First-principles data

| Crystal | Symmetry | Case | Functional | Remark | Result |
|---|---|---|---|---|---|
| SnHg₂Br₆ | - | nanosheet | PBE+D3(BJ) | - | ionization potential 6.64 eV |
| tetragonal Ga₂InN₃ | I4̄m2, tetragonal | uniaxial [001] strain of +2% | GGA-PBE | - | directionally averaged hole effective mass (harmonic mean) 0.152 mₑ; strain-induced change in total energy 2.069 meV per atom; σ (uniaxial, tension positive) 2.701 GPa |
| tetragonal WZrO₅ | I4mm, tetragonal | at 7.5 GPa | DFT-LDA | - | unit cell dimension a 5.262 Å; c 9.180 Å; crystallographic density Dx 4.640 g/cc; mean distance to the closest neighbouring atom 1.837 Å; shortest Zr–neighbor distance in the first coordination shell 1.943 Å; longest Zr–neighbour distance in the first coordination sphere 1.982 Å |
| Na6O2ClBr | P4/mmm | - | PBE+D3(BJ) | doubtful: it includes the strain energy of another functional's geometry | enthalpy of formation -1.55 eV per atom |
| tetragonal GeH | P4₂/mmc, tetragonal | - | GGA-PBE | - | mean atomic volume 12.4 Å³ per atom |
| hexagonal ordered Hg₀.₅Zn₀.₅S | P6₃mc, hexagonal | +2.4% [112̄0] uniaxial strain, lateral dimensions fixed | GGA-PBEsol | - | strain-induced change in total energy 3.547 meV per atom; σ (uniaxial, tension positive) 2.110 GPa |
| trigonal AlB₃N₃As | P3m1, trigonal | at 1 GPa | PBE+D3(BJ) | - | electronic DOS in a window of about ±0.2 eV centered on the Fermi energy 0.194 states/eV per atom |
| NbSiBi | P4/nmm | - | GGA-PBEsol | - | bulk modulus B0 126 GPa |